Computed values

When an N atom (bonded to 2 C and Sn; N-C 1.44 to 1.45 Å, N-Sn 2.03 Å; one of 2 alike) of intact adsorbed Sn(NMe2)4 on bare TiN(100) (coverage 0.86 per nm²) is calculated with r2SCAN ΔSCF on r2SCAN+rVV10 geometries (remark: not checked against measurements; at best metastable, as a reacted form is lower; the hole is probably overscreened in this small cell), the work-function-corrected N 1s binding energy shift (adsorbate-free surface Φ added) from N bonded to 2 C and Sn in tetrakis(dimethylamido)tin(IV) vapour is -1.48 eV and the final-state (screening) part of the N 1s shift (relative to N bonded to 2 C and Sn in gaseous Sn(NMe2)4, after adding the adsorbate-free surface's work function) is -2.23 eV.
We ran LAK on r2SCAN geometries on an O atom (bonded to 2 Ga and 1 Zn; 3.19 Å from the defect) at an O vacancy (charge +2; the missing O was bonded to 2 Ga and 2 Zn; nearest metals Ga at 2.1 Å, Ga at 2.3 Å, Zn at 2.4 Å, Zn at 2.7 Å and Ga at 3.6 Å) in amorphous Ga-Zn mixed oxide with a molar Ga-to-Zn ratio of 2:1 (remark: such values missed their lab check; a learned potential made the glass) and found that its ¹⁷O NMR quadrupolar coupling parameter C_Q is 3.50 MHz.
When migration of the fluorine interstitial in Pd [Fm-3m, cubic] is calculated with PBEsol on rescaled r2SCAN geometries (remark: not checked against measurements; run without spin, though r2SCAN would give the crystal moments), the migration energy for three-dimensional diffusion excluding zero-point energy is 0.33 eV and the migration energy E_m for three-dimensional diffusion including r2SCAN ZPE is 0.32 eV.
When an F atom (bonded to Al of the surface) of reacted WF6 (split into F5W (on Al and O) and F (on Al)) on bare non-crystalline Al2O3 (coverage 0.90 × 10¹⁴ cm⁻²) is calculated with r2SCAN on r2SCAN+rVV10 geometries (remark: one small patch, and a learned potential made the glass; other products may be lower), the Bader charge on F in the ground state is -0.86 e, the final-state partial charge on F from Bader analysis, including the charge of the core hole is -0.03 e and the ΔN_Bader of the adsorbate (core-hole state minus ground state, overestimates charge transfer) is 0.06.
When the reaction O-Mn(EtCp)* + H2S → O-Mn(SH)* + EtCpH (co-reactant's ligand exchange; following O-H* + Mn(EtCp)2 → O-Mn(EtCp)* + EtCpH; the grafted Mn is bonded to one O and one OH of the surface) on α-cristobalite SiO2(101) with 4.9 single Si-OH groups per nm² (surface cell area 1.63 nm²) is calculated with r2SCAN+rVV10 (remark: this method missed its lab check on barriers), the activation energy with respect to the adsorbed reactant is 0.43 eV, the saddle-point energy relative to the separated reactants is -0.07 eV, the reverse activation energy from the adsorbed products is 0.58 eV and the energetic span δE, max(E_j − E_i) with state j after state i, desorption included is 0.86 eV.
We ran r2SCAN on HSE06 geometries on the zinc-vacancy pair (Zn_Ga–Vac_Ga) in GaN (charge -1, spin 3/2, about C1 symmetry, nucleus: Ga with 4 N at 1.93 to 1.95 Å, 5.16 Å from the atom with the most spin) and found that its spin density integrated over the atom's Voronoi cell is -0.005 electrons.
When the silicon-vacancy pair (Si_Y–Vac_O) in cubic Y2O3 (charge +1, C1 symmetry, local vibrational mode: the highest of 3) is calculated with PBEsol at r2SCAN's lattice (remark: its lab check passed, but had no case like this), the vibrational frequency in the harmonic approximation is 653 cm^-1.
When an intermediate of the gas-phase ligand exchange VOCl3 + AlH(CH3)2 → VH(O)Cl2 + Al(CH3)2Cl (singlet, with both the old and the new bonds, off the path) is calculated with ωB97X-D3(BJ), the Al–Cl distance (bond formed in the reaction) is 2.24 Å and the Al-Cl Mayer bond order (bond formed by the reaction) is 0.66.
When a surface W atom (bonded to H, O and 10 W; 1.2 Å below the adsorbate-free surface's top heavy atom) beside the adsorbed product of the step SiH3(NiPr2) → SiH3* + NiPr2* on W(110) slab with a p(2×1) array of O adatoms in threefold-coordinated hollows (½ monolayer) (coverage 0.88 × 10¹⁴ cm⁻²) is calculated with PBEsol ΔSCF on r2SCAN+rVV10 geometries (remark: its lab check passed, but had no case like this; the product may have lower forms), the W 4f7/2 BE (vs. E_F, one-point calibration to experiment) is 31.42 eV and the W 4f7/2 core-level shift with respect to the substrate line is 0.03 eV.
When an O atom (bonded to 3 In and 1 Ga; 3.81 Å from the defect) at an O vacancy holding one H (charge +1; as H on metal; the missing O was bonded to 1 In and 2 Ga; nearest metals Ga at 1.7 Å, In at 2.0 Å, Ga at 2.6 Å, Ga at 3.3 Å and In at 3.4 Å) in amorphous In-Ga mixed oxide with a molar In-to-Ga ratio of 1:2 is calculated with r²SCAN (remark: such values missed their lab check; a learned potential made the glass), the ¹⁷O NMR quadrupolar coupling parameter C_Q is 2.05 MHz and the asymmetry η_Q of the quadrupole coupling tensor is 0.50.
When an iridium substitutional on titanium (Ir_Ti) in antiferrodistortive SrTiO3 (M_tot = 2 μ_B at q = +1, M_tot = 1 μ_B at q = 0) is calculated with DD-r2SCAN (remark: depends on the cell's size; may include a distortion of the host itself; such values missed their lab check), the PL FWHM (0 K, electron capture, initial charge +1) is 0.55 eV.
We ran binary-encounter-Bethe (BEB) theory on G0W0 levels//ωB97X-D3(BJ) on gaseous Sn(NEtMe) (name: (ethylmethylamido)tin) (remark: not checked against measurements) and found that its electron kinetic energy at the ionisation cross-section peak (E_peak) is 64 eV.